mBEEF predicts that tetragonal HfMgPtZn (space group P4₂/mmc) (+3.6% biaxial strain in the (001) plane) has an average volume per atom of 16.8 Å³/atom.
Experiment gives unstrained MgSiP2 (chalcopyrite, I-42d) a band gap of 2.03 eV (298 K, pseudodirect, E perpendicular to c, photoconductivity). HSE06 gives chalcopyrite magnesium silicon diphosphide (space group I4̄2d) (+1% uniaxial strain along [100]) a calculated E_gap of 1.96 eV.